{"compound": "Hf7As4", "space_group": "C2/m", "method": "r2SCAN", "single-crystal elastic constant C46 [GPa]": 9.4}
{"compound": "K2FeMo2O8·2H2O", "space_group": "P-1", "method": "r²SCAN+U", "Vzz(Mo) [×10²¹ V/m²]": -0.95, "Mo quadrupolar asymmetry parameter ηQ": 0.85, "abs(CQ) for Mo [MHz]": 0.505, "frequency of the uppermost Mo NQR line [MHz]": 0.137}
{"compound": "Sn2GaLa3", "space_group": "Pnma", "method": "r2SCAN", "V/N [Å³/atom]": 31.1}
{"compound": "Rh12Y2Ge7", "space_group": "P-6", "method": "r2SCAN", "shortest Rh–Ge distance [angstrom]": 2.36, "shortest Y–Ge distance [angstrom]": 3.10}
{"compound": "BaNi2S3", "space_group": "P41212", "method": "r2SCAN", "E(VB) − E(VB−1) [eV]": 0.00}
{"compound": "NaLiMoF6", "space_group": "C2/c", "method": "r²SCAN+U shifted to the HSE06 gap", "calculated absorption threshold measured from the band-gap energy [eV]": 3.14, "threshold energy for direct absorption of 10 per micrometer [eV]": 5.83, "absorption coefficient at 589 nm from direct transitions [per μm]": 0.00, "ideal solar cell efficiency η (thickness L = 0.5 μm, direct absorption) [%]": 1.7}
{"compound": "Ag6SrGe2", "space_group": "P4/mmm", "method": "r2SCAN", "abs(CQ) for Ge [MHz]": 34.3, "frequency of the uppermost Ge NQR line [MHz]": 5.72}
{"compound": "Sr2BiIn3O8", "space_group": "R3m", "method": "r2SCAN", "me* [m0]": 0.69}
{"compound": "Rh6TiSc", "space_group": "P4/mmm", "method": "r2SCAN", "mean Sc Bader volume [Å^3]": 9.2, "mean Ti Bader volume [Å^3]": 8.8, "mean Rh Bader volume [Å^3]": 16.2}
{"compound": "PdWB", "space_group": "Cmcm", "method": "r2SCAN", "Vzz(B) [×10²¹ V/m²]": 0.26, "B quadrupolar asymmetry parameter ηQ": 0.50, "abs(CQ) for B [MHz]": 0.253, "frequency of the uppermost B NQR line [MHz]": 0.131}
{"compound": "Pb3GeSe4", "space_group": "R3m", "method": "r²SCAN shifted to the HSE06 gap + SOC", "long-wavelength limit of the optical refractive index n∞": 4.41, "ion-clamped dielectric constant": 19.4, "real part of the complex refractive index at 589 nm": 4.72, "optical anisotropy Δn in the long-wavelength limit": 0.340, "birefringence (λ = 589 nm)": 0.242, "threshold energy for direct absorption of 1 per micrometer [eV]": 0.51}
{"compound": "Mn2Cr", "space_group": "P-3m1", "method": "r2SCAN", "mean Cr Bader volume [Å^3]": 14.4, "mean Mn Bader volume [Å^3]": 14.6}
{"compound": "Ga4NiBa", "space_group": "Pmma", "method": "r2SCAN", "unscreened free-carrier plasma energy ħω_p [eV]": 4.12, "smallest eigenvalue of the unscreened plasma frequency tensor [eV]": 3.69, "lowest plasmon frequency [eV]": 12.24, "opaque-surface solar absorptance α_sol [%]": 42, "T_lum (film thickness 10 nm) [%]": 20, "energy width ΔE of the hyperbolic window [eV]": 0.00}
{"compound": "Pb2AgCsCl6", "space_group": "P1", "method": "r²SCAN+rVV10", "E(VB) − E(VB−1) [eV]": 0.29}
{"compound": "AlMg11Ba", "space_group": "C2/m", "method": "r2SCAN", "formation energy from the elements [eV/atom]": -0.06}
{"compound": "TiMo2Si6", "space_group": "C222", "method": "r2SCAN", "Si–Si nearest-neighbor distance [angstrom]": 2.49, "shortest Ti–Si distance [angstrom]": 2.54, "shortest Mo–Si distance [angstrom]": 2.55}
{"compound": "C10H8N4O14SYb2", "space_group": "C2/c", "method": "r²SCAN+rVV10", "electron effective mass along [010] [m0]": 39}
{"compound": "Zn2TiHf", "space_group": "Fm-3m", "method": "r2SCAN", "Hf 5d partial density of states at the Fermi level per eV per Hf atom": 0.30, "Ti 3d partial density of states at the Fermi level per eV per Ti atom": 0.47, "Zn 3d partial density of states at the Fermi level per eV per Zn atom": 0.006}
{"compound": "Sr2Zn4SnGe3", "space_group": "P-4m2", "method": "r2SCAN", "mean Sr Bader volume [Å^3]": 19.3, "mean Zn Bader volume [Å^3]": 17.4, "mean Sn Bader volume [Å^3]": 27.0, "mean Ge Bader volume [Å^3]": 25.5}
{"compound": "C19H13Br2N3O2", "space_group": "C2/c", "method": "r²SCAN+rVV10", "mean C Bader volume [Å^3]": 10.0, "mean H Bader volume [Å^3]": 5.9, "mean O Bader volume [Å^3]": 17.8, "mean N Bader volume [Å^3]": 13.0, "mean Br Bader volume [Å^3]": 37.9}
{"compound": "RhRu2LaB2", "space_group": "Cmmm", "method": "r2SCAN", "bulk modulus [GPa]": 218}
{"compound": "UAc6O12", "space_group": "R-3", "method": "r2SCAN", "n(U 5f) per atom summed over filled states": 2.4, "DOS-weighted average of E − E_VBM over occupied U 5f states [eV]": -1.80, "n(O 2p) per atom summed over filled states": 4.7, "DOS-weighted average of E − E_VBM over occupied O 2p states [eV]": -1.46}
{"compound": "SnAl3IrY3Si", "space_group": "P-6", "method": "r2SCAN", "interband imaginary permittivity ε″ at 0.5 eV": 13, "interband imaginary permittivity ε″ at 0.75 eV": 6.6, "interband imaginary permittivity ε″ at 1 eV": 11, "interband imaginary permittivity ε″ at 1.25 eV": 16, "interband imaginary permittivity ε″ at 1.5 eV": 17, "interband imaginary permittivity ε″ at 2 eV": 19}
{"compound": "double perovskite GdSr2SbO6", "method": "r2SCAN", "hole effective mass along the b axis [m0]": 1.6, "hole effective mass along the a axis [m0]": 2.0, "hole effective mass perpendicular to the ab plane [m0]": 17}